DFT results

r2SCAN+rVV10 run on Ge₄SOSeTe (Pm, #6) finished: directional harmonic mean hole mass ⟨1/m_h*⟩⁻¹ = 0.424 m_e